DFT results

[AM05] tetragonal MnCoO₂ (I4₁/amd, no. 141): net magnetic moment μ = 1.72 μB/atom
[r2SCAN] cubic MnRuPtGa (F-43m, no. 216): net magnetic moment μ = 1.04 μB/atom
[PBE] tetragonal AsMnO₃ (I4mm, no. 107): net magnetic moment μ = 0.18 μB/atom
[r2SCAN] monoclinic AgFeMo₂O₈ (P2/c, no. 13): net magnetic moment μ = 0.42 μB/atom
[PBE] trigonal Co₃PdCu₂ (P3m1, no. 156): net magnetic moment μ = 0.89 μB/atom
[PBE] orthorhombic SrFeOS (Pmmm, no. 47): net magnetic moment μ = 0.80 μB/atom
[HSE06] monoclinic MoSn₂Se₆ (C2/m, no. 12): net magnetic moment μ = 0.17 μB/atom
[LDA] CrCl3, sheet, +3% biaxial strain in its plane: net magnetic moment μ = 0.75 μB/atom
[r2SCAN] tetragonal SrLiMnAs₂ (I-4m2, no. 119): net magnetic moment μ = 0.80 μB/atom
[PBE] NiCu (P-6m2) (remark: doubtful): net magnetic moment μ = 0.00 μB/atom
[r2SCAN] V4AlTe8 (F-43m): net magnetic moment μ = 0.54 μB/atom
[LDA] cubic MgNiS₂ (Fd-3m, no. 227): net magnetic moment μ = 0.19 μB/atom